First-principles data

When the aqueous cleavage of the Si-Si bond of Si(OH)3-Si(GeH3)3 (a cluster model of SiGe) by water (3 further explicit waters, in pure water, direct path with no adduct) is calculated with PBE0-D3(BJ)/SMD//B3LYP-D4 (remark: this method missed its lab check), the complexation free energy at 25 °C (reactant complex minus separated reactants) is -1.8 kJ/mol, the Gibbs energy of activation Δ‡G at 25 °C for step 1 (silicon–oxygen bond formation, silicon–silicon bond cleavage and hydrogen transfer) referenced to the separated reactants is 79.6 kJ/mol, the relative free energy of the post-cleavage intermediate carrying a new group on its center (25 °C, sum of isolated reactants set to zero) is 41.6 kJ/mol, the ΔG‡(TS2, H transfer) measured from the separated reactants at 25 °C is 42.0 kJ/mol and the ΔG of the product complex vs. separated reactants (25 °C) is -65.5 kJ/mol.
When the acid dissociation [Au(NO3)(H2O)3]²⁺ ⇌ [Au(NO3)(OH)(H2O)2]⁺ + H⁺ in water (ligand, in any protonation state: nitrate) is calculated with ωB97M-V/C-PCM//B3LYP-D4 with no outer waters and a literature proton hydration energy (remark: the same calculation in ωB97M-V/SMD missed its lab check), the pKa (25 °C) is -25.5.
When wurtzite CdS (P63mc) with Ga on 6.25% of the Cd sites (1.2×10²¹ cm⁻³) (periodic array of neutral dopants, at the undoped r2SCAN+rVV10 lattice, no spin-orbit coupling) is calculated with TASK on r2SCAN geometries (remark: not checked against measurements), the electron Fermi energy (EF − Ec) from the unperturbed host band structure at the same carrier concentration is 1.203 eV and the density of states at EF with the host bands unperturbed and EF shifted to give the same electron concentration is 2.4e+21 per eV per cm³.
We ran ωB97X-D3(BJ) on the (MeCp)Rh(chd) + CH3OH gas-phase protolysis to Rh(CH3O)(chd) + MeCpH (MeCpH: 1-methylcyclopentadiene, chd: 1,3-cyclohexadiene) and found that its S(TS) − S(separated reactants) at 298 K and 1 bar on the singlet spin surface is -148.7 J/(mol K) and its ΔZPVE from the separated reactants to the singlet TS is -11.8 kJ/mol.
We ran GGA-PBEsol on Br atom adsorption on the (100) surface of Cu (space group No. 225) (stepped (9 -1 1) surface without reconstruction, 11.4 Å terraces, step edges parallel to [011], one Br for every 7.6 Å of step, at the terrace center and 1-fold coordinated by terrace Cu) (remark: not checked against measurements; on a coarse k-mesh; may be a saddle) and found that its energy relative to the most stable mid-terrace site is 0.61 eV.
We ran PBEsol on r2SCAN geometries on one Sn interstitial in organosilicate glass (SiCOH) with one CH3 per Si (q = +2 e, Fermi level in mid-gap, arithmetic mean over the global-minimum sites of the cells) (remark: not checked against measurements; the glass is a bond-switching model) and found that its incorporation energy with respect to bulk Sn is 4.03 eV and its insertion energy relative to an isolated Sn atom is 0.46 eV.
When Al on Ga's site next to Mg on Ga's site in wurtzite GaN (space group P63mc) (charge -1, atom: Al with 4 N at 1.85 to 1.91 Å, part of the defect) is calculated with r2SCAN ΔSCF (remark: such values missed their lab check, which had only other elements), the Al 2p core-level binding energy shift relative to substitutional Al on the Ga site in charge state 0 is -0.53 eV, the initial-state contribution to the Al 2p core-level shift relative to substitutional Al on the Ga site in charge state 0 is -0.53 eV and the Al 2p XPS shift due to final-state effects (referenced to aluminum substituting for gallium in the 0 charge state) is 0.00 eV.
We ran TASK on r2SCAN geometries on α-Ga2O3 (R-3c) with Sb on 6.25% of the Ga sites (2.6×10²¹ cm⁻³) (periodic array of neutral dopants, at the undoped r2SCAN lattice, no spin-orbit coupling) (remark: not checked against measurements; the conduction band edge is ill-defined) and found that its doping-induced shift of the lowest level of the split conduction band edge is -2.020 eV, its spectral weight of the lowest sublevel of the split CBM is 36 %, its doping-induced energy shift of the second level from the bottom of the split CB edge manifold is 0.616 eV and its unfolded spectral weight of the second-lowest component of the split conduction band minimum is 63 %.
We ran r2SCAN+rVV10//rev-vdW-DF2 on the elementary step HCHO* → HCO* + H* on F-covered Mo(110) with 10.7 preadsorbed F atoms per nm² (in-plane cell area 1.12 nm²) (remark: the same calculation in rev-vdW-DF2 missed its lab check on clean surfaces' barriers; the layer has a lower arrangement that the search missed; the layer rearranges into a higher form than its reference, and a lower one may exist; any barrier to entering the layer is left out) and found that its TS energy vs. gas-phase reactant is -1.84 eV.
We ran HSE06 on r2SCAN geometries on an O atom (neighbours Ga at 1.84 Å (which has 4 O), Zn at 1.87 Å (3 O), Zn at 1.91 Å (4 O); 3.13 Å from the defect) at an O vacancy holding one H (charge +1; as H on metal; the missing O was bonded to 1 Ga and 2 Zn; nearest metals Ga at 1.7 Å, Zn at 2.0 Å, Zn at 2.2 Å, Zn at 2.9 Å and Zn at 3.8 Å) in amorphous oxide of Ga and Zn in the atomic ratio 1:1 (remark: such values missed their lab check; a learned potential made the glass) and found that its C_Q(¹⁷O) is 5.38 MHz and its ηQ is 0.77.
We ran rev-vdW-DF2 on the band of the O-H stretch of weakly hydrogen-bonded OH bonded to Si (the lower in wavenumber of 2 such; one mode per cell) at the reacting site before the step O-SiMe3* + AlMe3 → O-AlMe2* + SiMe4 (earlier: SiMe3(NMe2) binds at O-H and loses NMe2 as HNMe2) on (101)-oriented alpha-cristobalite SiO2 with 4.9 Q3 Si-OH surface sites per nm² (in-plane cell area of 1.6 nm²) and found that its mean length of the bonds involved in the stretch is 0.981 angstrom.
We ran RPBE//rev-vdW-DF2 on the decomposition of CH3F* into CH3* and F* over Si/Ti-terminated TiSi2(131) in the C54 phase (lattice constants ordered a < b < c) (remark: not checked against measurements) and found that its surface reaction energy ΔE, each adsorbate in its own cell is -2.06 eV.
We ran PBEsol on HSE06 geometries on P_C–Sc_Si in 4H-SiC (space group No. 186) (4H polytype, charge +1, spin 1/2, on the quasi-cubic site of C and the quasi-cubic site of Si, about Cs symmetry, nucleus: C with 3 Si at 1.83 to 1.85 Å and 1 Sc at 2.07 Å, 3.68 Å from the atom with the most spin, mean of 2 alike) and found that its site spin magnetisation (Voronoi-cell integration) is 0.032 electrons.
When Cl transfer to the surface (NiCl2* → NiCl* + Cl*) on the Si-terminated NiSi2(111) slab with a preadsorbed Ni layer of 15.6 atoms nm⁻² (in-plane cell area 1.15 nm²) is calculated with optB88-vdW//rev-vdW-DF2 (remark: the same calculation in rev-vdW-DF2 missed its lab check on clean surfaces' barriers), the forward activation barrier from the adsorbed reactant is 0.40 eV, the Ea of the reverse step, with the products adsorbed apart as the reference is 0.10 eV and the TS energy vs. gas-phase reactant is -3.11 eV.
When Si_Hf–O_i in ferroelectric orthorhombic HfO2 (charge -1, spin 1/2, about C1 symmetry, nucleus: O with 3 Hf at 2.03 to 2.14 Å, 4.55 Å from the atom with the most spin) is calculated with HSE (remark: this charge is never the stable one; the electron may be partly the host's own), the ¹⁷O A-tensor eigenvalue of smallest magnitude is -1.36 MHz, the ¹⁷O HFC principal value Aii (second largest in magnitude) is -1.40 MHz, the largest-magnitude principal value of the ¹⁷O hyperfine tensor is -10.5 MHz and the core contribution to the ¹⁷O Fermi contact term is 2.37 MHz.
We ran PBEsol on HSE06 geometries on C_O–La_Hf in HfZrO4 (space group No. 7) (polar orthorhombic phase, Hf and Zr in alternate (001) planes, charge 0, spin 1/2, on the O site with 2 Hf and 2 Zr at a mean 2.19 Å, about C1 symmetry, nucleus: La with 7 O at 2.29 to 2.79 Å and 1 C at 2.58 Å, part of the defect, 2.58 Å from the atom with the most spin) (remark: this charge is never the stable one; the isotropic part lacks core polarization) and found that its isotropic hyperfine constant a_iso of ¹³⁹La is -14.2 MHz and its lanthanum-139 axial hyperfine parameter b (with A∥ = a + 2b) is 7.32 MHz.